Calculated properties

Zr₃P(100) surface [P4₂/n], outermost layer Zr, subsurface P; r2SCAN meta-GGA; E_surf 1.97 J/m2
BaCuPO₄F(010) surface [P2₁2₁2₁], outermost layer a half-occupied layer of O, subsurface a half-occupied layer of O, Cu, O, P, F, BaO, BaO, F, P, O, Cu, 2 O, 2 O and Cu; r2SCAN meta-GGA; E_surf 0.70 J/m2
RuPS(010) surface [P2₁/c], outermost layer PS, subsurface 2 Ru; r2SCAN meta-GGA; E_surf 1.43 J/m2
In₄PtRh(101) surface [P4/mmm], outermost layer 2 In, subsurface RhPt; r2SCAN meta-GGA; E_surf 0.89 J/m2
BiAg₃Te₃(101̄0) surface [R3̄], outermost layer BiAg3Te3, subsurface BiAg3Te3; r2SCAN+rVV10; E_surf 0.44 J/m2
YSc2 [C2/m], (001) surface, ending in Y over Sc; r2SCAN meta-GGA; E_surf 1.10 J/m2
ScGaB₂O₆(011̄2) surface [R3̄], outermost layer BO, subsurface 2 O; r2SCAN meta-GGA; E_surf 1.23 J/m2
Co2GaGe2 [P-3m1], (0001) surface, ending in Ge over Co; r2SCAN meta-GGA; E_surf 1.17 J/m2